Computed values

We ran WC on ordered LiCl₀.₇₅Br₀.₂₅ (Pm3̄m) (ε_biax = -1.2% in the (001) plane) and found that its wavenumber of the lowest-lying optical phonon at the Brillouin zone centre (negative if imaginary) is 90.50 cm-1. When Na8SeO3 (Pm-3m) is calculated with PBEsol+D3(BJ) (remark: doubtful: it includes the strain energy of another functional's geometry), the excess enthalpy over a mechanical mixture of Fm3̄m Na₂Se and Fm3̄m Na₂O is 96.92 meV per atom. When RaNaSF (P4/nmm) is calculated with HISS, the wavenumber of the lowest-lying optical phonon at the Brillouin zone centre (negative if imaginary) is 60.63 cm-1. When Ta₄Nb₃V (P4/mmm) is calculated with r²SCAN, the volume is 17 Å³ per atom. When VNO (P2₁/c) (constrained to the NbNO lattice) is calculated with B3PW91, the calculated VBM–CBM gap is 1.8 eV. When Cu₂HgSnTe₄ (I4̄2m) is calculated with LDA, the volume is 28 Å³ per atom. We ran r²SCAN on ordered In₀.₅Ga₀.₂₅Al₀.₂₅As₀.₇₅P₀.₂₅ (Cm) and found that its mean bond length at the As site for 4-fold coordination is 2.535 Å. When Ge₂Y₂S₅ (P3̄m1) is calculated with rVV10, the E_form is -1.4 eV per atom. When rubidium dichloroiodide (R3̄m) is calculated with PET-OMat-S (machine-learned potential), the wavenumber of the lowest-lying optical phonon at the Brillouin zone centre (negative if imaginary) is 28.45 cm-1. We ran GGA-PBEsol on BaCu₂AlS₄ (I4̄2m) and found that its DOS near E_F (about ±0.2 eV) is 0.458 states/eV per atom, its G_H is 22.81 GPa, its polycrystalline Young's modulus (Hill) is 61.49 GPa, its Poisson's ratio (Voigt–Reuss–Hill average) is 0.348, its polycrystalline longitudinal elastic wave velocity v_l is 4.767 km s⁻¹ and its shear sound speed (polycrystalline) is 2.302 km s⁻¹. When ordered Mg₀.₅Zn₁.₅Ni (P6/mmm) (constrained to the MgPd₂Zn₃ lattice) is calculated with PET-OMat-S (machine-learned potential), the wavenumber of the lowest-lying optical phonon at the Brillouin zone centre (negative if imaginary) is 63.96 cm-1. When BaPbSe2 (P4/mmm) is calculated with PET-OMat-S (machine-learned potential), the incompressibility is 39 GPa. We ran HSEsol on CuAgO (Cmcm) (remark: doubtful: the cell and its end members may not have kept one structure) and found that its excess enthalpy over a mechanical mixture of Cmcm Cu₂O and Cmcm Ag₂O is -67.36 meV per atom. We ran HSE06 on copper aluminum disulfide (P6₃/mmc) (+2.4% axial strain along [112̄0] at fixed cross-section) and found that its calculated VBM–CBM gap is 2.5 eV. In the lab, unstrained CuAlS2 (chalcopyrite, I-42d) shows a band gap of 3.5 eV. When Pt5Au (P4/mmm) is calculated with GGA-PBEsol, the E_form is 0.0 eV per atom. We ran HSEsol on HfNbC₂ (R3̄m) (ε_biax = +3% in the (112̄0) plane) and found that its calculated VBM–CBM gap is 0.0 eV.